Computed values

Task: estimate the r2SCAN meta-GGA result for an O atom (bonded to 2 Ga and 2 Zn at 1.90 to 2.18 Å) in a-InGaZnO4 (low density, 5.53 g/cc) (defect-free, quenched sample 2) (remark: such values missed their lab check; a learned potential made the glass).
Answer: ¹⁷O quadrupole coupling constant (C_Q) -3.33 MHz and electric field gradient asymmetry parameter 0.83